DFT results

r2SCAN run on a-InGaZnO₄ at a low density of 5.53 g/cm³, In atom (bonded to 5 O and 1 H; to 6 O without the defect; 1.92 Å from the defect) at an O vacancy holding two H (charge 0; as two H on metals; the missing O was bonded to 4 In; nearest metals In at 2.1 Å, In at 2.3 Å, In at 2.3 Å, In at 2.5 Å and Zn at 3.5 Å) (remark: such values missed their lab check, which had only other elements; a learned potential made the glass; the structure isn't a minimum in HSE06) finished: ¹¹⁵In C_Q = 143 MHz, η (EFG) = 0.37